DFT results

Q: What does r2SCAN+rVV10 give for Mg3Rh2PdIn3 (P-62m)?
A: The D(E) averaged from about 0.4 eV below to about 0.4 eV above E_F is 0.416 states/eV per atom.

Task: estimate the HSE06 result for Au on the Pd site (9-fold site) in CaPd4Ga6 (P-6m2, no. 187) (substitution level 1/12).
Answer: substitution energy 0.97 eV

Task: estimate the PBEsol result for the (110) surface of HfTaMn2 (P4/mmm) (8.7 Å film).
Answer: D(E) averaged from about 0.2 eV below to about 0.2 eV above E_F 0.968 states/eV per atom, spin polarization ratio near the Fermi energy -39.52 % and maximum site-projected spin moment 1.778 μB

Q: What does r2SCAN give for α-Ta2C (P-3m1, no. 164)?
A: The lattice parameter along the a axis is 3.111 Å, the cell length c is 4.941 Å, the ρ is 14.99 g/cm³, the avg. NN distance r_NN is 2.189 Å and the mean interatomic distance between tantalum and its 3 nearest neighbouring atoms is 2.189 Å.
Experimentally, it has a = 3.103, c = 4.938 Å (β, hexagonal) and a density of 15.1 g/cm³ (298 K).